DFT results

* Ba2CdSe2F2 (P-4m2), neutral Se vacancy, 28-atom cell: r2SCAN largest displacement magnitude among host-lattice atoms 0.513 Å
* Y2CS (#166), neutral S_i center, 28-atom supercell: PBEsol average DOS within approximately ±0.4 eV of the Fermi level 0.155 states/eV per atom
* intermetallic CrAl4(1 1 0) surface (#87), 9.1 Å thick film: HSE06 net spin moment 0.68 Bohr magnetons per atom
* BaPdSiGe2 (#42): r2SCAN average DOS within approximately ±0.4 eV of the Fermi level 0.358 states/eV per atom
* intermetallic MgWPt2 (#123), neutral V_Mg center, 32-atom supercell, referenced to the pure elements: r2SCAN+D3(BJ)+SOC defect formation enthalpy ΔH_f 1.95 eV
* lanthanum manganese germanide (LaMn3Ge2) (#194), (10-10) surface, 10.5 Å thick film: HSE06 (remark: doubtful) vacuum work function 4.14 eV
* platinum silicide (PtSi2) (#58), (0 1 0) surface, 12.0 Å thick film: HSE06 (remark: doubtful: it includes the strain energy of another functional's geometry) surface energy γ 1.48 J/m^2
* chalcopyrite copper aluminum disulfide, Hg_Cu center, x_Hg = 10%: r2SCAN lattice constant a 5.358 Å, lattice constant c 10.52 Å, average distance from the dopant site to its 4 nearest neighbors 2.696 Å, per-atom volume change ΔV/V_0 2.851 %
* yttrium scandium aluminum nitride (YSc2Al3N6) (#164), neutral Al_Y center, 48-atom supercell, referenced to the pure elements: optB88-vdW (remark: doubtful: it includes the strain energy of another functional's geometry) defect formation enthalpy ΔH_f 0.81 eV
* ZnInAsTe (#160), Br_Te center, site fraction 1/7: r2SCAN theoretical largest gap near E_F 0.630 eV, theoretical gap between the highest occupied and lowest unoccupied levels 0.000 eV
* BaAgSbSe3(0 1 0) surface (#11), 12.7 Å thick film: HISS+SOC (remark: doubtful: it includes the strain energy of another functional's geometry) surface energy γ 0.38 J/m^2
* Ga2TeSe (#12): r2SCAN+rVV10 heat of formation -0.53 eV per atom
* cobalt nickel indium antimonide (CoNiInSb) (#4): vdW-DF2 (remark: doubtful: it includes the strain energy of another functional's geometry) heat of formation 0.36 eV per atom
* intermetallic SrCa2Zn3 (#123): PBEsol average DOS within approximately ±0.2 eV of the Fermi level 0.701 states/eV per atom
* Ga2S2Te (#109): SG4 elastic stiffness c44 20.94 GPa, isotropic Poisson ratio (VRH) 0.201, aggregate compressional wave velocity V_P 3.459 km/s, polycrystalline transverse sound velocity 2.116 km/s, θ_D from the mean sound velocity 238.2 K
* RuRh4Pt4 (I4/mmm), (100) surface, 12.2 Å film: r2SCAN average DOS within approximately ±0.2 eV of the Fermi level 1.441 states/eV per atom
* intermetallic CrPd3Au2 (#12), W_Cr center, site fraction 1/6: r2SCAN (remark: not the ground state) lattice constant a 4.056 Å, cell length b 12.19 Å, lattice constant c 7.638 Å, average distance from the dopant site to its 12 nearest neighbors 2.747 Å, per-atom volume change ΔV/V_0 0.188 %
* ScHf4Rh5 (P4/mmm), (101) surface, 12.6 Å film: r2SCAN+D3(BJ) average DOS within approximately ±0.2 eV of the Fermi level 0.763 states/eV per atom
* Ti3AuC (Pm-3m), neutral Au interstitial, 40-atom cell: r2SCAN+SOC average DOS within approximately ±0.4 eV of the Fermi level 0.685 states/eV per atom
* intermetallic Mg2Sc2Pd3Pt9 (#139): MACE-MPA-0 (machine-learned potential) polycrystalline transverse sound velocity 2.166 km/s, θ_D from the mean sound velocity 286.8 K
* MgHgZnCdS4 (#6): MACE-MPA-0 (machine-learned potential) average volume per atom 24.1 A^3/atom
* scandium silver germanide (Sc3Ag4Ge2) (#157), neutral Ag_Sc center, 27-atom supercell: r2SCAN average outward breathing displacement of the defect's nearest neighbours 0.018 Å, largest displacement magnitude among host-lattice atoms 0.184 Å
* K2CaSnO4 (P2/m), neutral Ca-on-K antisite (site 2 of 2), 32-atom cell, from the pure elements: HSE06 (remark: doubtful: it includes the strain energy of another functional's geometry) defect formation enthalpy ΔH_f -0.83 eV
* intermetallic BaZnIn(0 1 0) surface (#12), 5.0 Å thick film: r2SCAN average DOS within approximately ±0.2 eV of the Fermi level 0.786 states/eV per atom
* MgYPt2, (110) film, about 7 Å thick, with Al for the outermost Mg: HSE03+SOC theoretical E_g 0.00 eV
* K3Na3Pt3SbTe5 (#1), dopants far apart: r2SCAN+rVV10 M_tot per cell 2 Bohr magnetons, maximum spin magnetic moment on a single atom 0.241 Bohr magnetons
* intermetallic Ir2Pt (#139), Ni_Pt center, site fraction 1/9: SevenNet-0 (machine-learned potential) substitution energy E_sub 0.18 eV
* titanium tungsten carbide (Ti2W2C3) (#12), (0 1 0) surface, 7.6 Å thick film: HSE06 theoretical E_g 0.00 eV
* Ta3In (P4/mmm), (110) surface, 9.6 Å film: HSE06 theoretical E_g 0.00 eV
* D03 triiron aluminide, Pt_Fe center (next to 4 Al and 4 Fe), x_Pt = 16.7%: PBEsol+DMFT largest screened d-shell local moment in the paramagnetic phase 2.421 Bohr magnetons, largest instantaneous d-shell magnetic moment 2.678 Bohr magnetons
* Ag2Sn (P-62m), Pb substituting for Ag (13-fold site), 1 in 18: r2SCAN (remark: doubtful: the cells may differ in a second way, such as a distortion that only some of them made, so their differences needn't come from the stated change) lattice constant a 8.007 Å, lattice constant c 3.380 Å, average distance from the dopant site to its 13 nearest neighbors 3.333 Å, per-atom volume change ΔV/V_0 5.163 %
* MgZn3S2Te2 (#6), As_Te center (next to 2 Mg and 2 Zn), x_As = 12.5%: HSE06 (remark: doubtful) theoretical largest gap near E_F 0.858 eV, M_tot per cell 0.999 Bohr magnetons, maximum spin magnetic moment on a single atom 0.287 Bohr magnetons